Simulation summary

r2SCAN gives RbCuBr3 in Pbcn a site magnetic moment (max.) of 0.49 μ_B, a magnetisation μ0M of 0.00 T and an energy change from FM to the most stable non-FM ordering of -9 meV per magnetic atom.
r2SCAN+U predicts that Li2MnVO4 in Imma has a site magnetic moment (max.) of 4.03 μ_B, a magnetisation μ0M of 0.00 T and an energy change from FM to the most stable non-FM ordering of -3 meV per magnetic atom.
r2SCAN gives Ruddlesden-Popper K3Mn2F7 a site magnetic moment (max.) of 4.18 μ_B, a magnetisation μ0M of 0.00 T and an energy change from FM to the most stable non-FM ordering of -44 meV per magnetic atom.
r2SCAN gives K2Mn(BO3)2 in #166 a site magnetic moment (max.) of 2.46 μ_B, a magnetisation μ0M of 0.00 T and an energy change from FM to the most stable non-FM ordering of -18 meV per magnetic atom.
r2SCAN predicts that ZrTi3H4 in #225 has a site magnetic moment (max.) of 0.05 μ_B, a magnetisation μ0M of 0.05 T, a Fermi-level spin polarization magnitude of 3 % and an energy change from FM to the most stable non-FM ordering of 0.7 meV per magnetic atom.
r2SCAN predicts that MgCrAs in #129 has a site magnetic moment (max.) of 3.38 μ_B, a magnetisation μ0M of 0.00 T, a Fermi-level spin polarization magnitude of 0.0 % and an energy change from FM to the most stable non-FM ordering of -438.4 meV per magnetic atom.
r2SCAN+U+rVV10 predicts that brownmillerite Sr2Fe2O5 in #46 has a site magnetic moment (max.) of 3.89 μ_B, a magnetisation μ0M of 0.00 T and an energy change from FM to the most stable non-FM ordering of -242 meV per magnetic atom. In experiments on Sr2Fe2O5 (Pnma), the ordered moment is 4.5 μB (for Fe, 77 K).
r2SCAN gives KFeMo2O8 in P-3m1 a site magnetic moment (max.) of 3.94 μ_B, a magnetisation μ0M of 0.00 T and an energy change from FM to the most stable non-FM ordering of -4 meV per magnetic atom.